{"formula": "Ni2AlSi3", "sg": "C2221", "xc": "r²SCAN", "imaginary dielectric function ε2 (interband only) at 0.5 eV": 20, "imaginary dielectric function ε2 (interband only) at 0.75 eV": 27, "imaginary dielectric function ε2 (interband only) at 1 eV": 25, "imaginary dielectric function ε2 (interband only) at 1.25 eV": 17, "imaginary dielectric function ε2 (interband only) at 1.5 eV": 16, "imaginary dielectric function ε2 (interband only) at 2 eV": 16}